Simulation summary

formula  symmetry  case  functional  density of states within about 0.2 eV of the Fermi level [states/eV per atom]  mean Fermi velocity [10⁵ m/s]
MoVC₂  R3̄m  at 9 GPa  PBE  0.566  5.041